{"compound": "interstitial N at the coincidence interface of Si-terminated CoSi2(111) with two sheets of graphene", "system": "a single solute atom per 1.10 nm², 3:7 in-plane cell ratio, misoriented by 10.9°, graphene strained 0.1%/0.1%", "method": "r²SCAN+rVV10", "remark": "not checked against measurements; an idealized interface, with no sites tried inside the graphene", "free-surface segregation energy from its most stable form, which pushes one Co off its site into an interstice, in bulk CoSi2 (negative if bound) (solute on the CoSi2 fracture surface) [eV]": -1.20}